Computed values

Q: What does an independent-particle absorption spectrum (r2SCAN, shifted to HSE06's gap) give for Ag2HgSiTe4 in I-42m (gap: HSE06, wavelength: 589, thickness: 500)?
A: The theoretical absorption onset relative to the band gap is 0.06 eV, the refractive index n (λ = 589 nm) is 3.45 and the refractive-index anisotropy at 589 nm is 0.447.

Q: What does an independent-particle absorption spectrum (r2SCAN, shifted to HSE06's gap) give for Ag7CuCr8Hf8S32 in Fmm2 (gap: HSE06, wavelength: 589, thickness: 500)?
A: The theoretical absorption onset relative to the band gap is 0.12 eV, the refractive index n (λ = 589 nm) is 3.40 and the refractive-index anisotropy at 589 nm is 0.178.

Q: What does an independent-particle absorption spectrum (r2SCAN, shifted to HSE06's gap) give for Ni2GeO4 in Fd-3m (gap: HSE06, wavelength: 589, thickness: 500)?
A: The theoretical absorption onset relative to the band gap is 0.36 eV, the refractive index n (λ = 589 nm) is 2.09 and the refractive-index anisotropy at 589 nm is 0.016.

Task: estimate the an independent-particle absorption spectrum (r2SCAN, shifted to HSE06's gap) result for Zn₈In₈SbP₇S₈ in P1 (gap: HSE06, wavelength: 589, thickness: 500).
Answer: theoretical absorption onset relative to the band gap 0.18 eV, refractive index n (λ = 589 nm) 2.93 and refractive-index anisotropy at 589 nm 0.096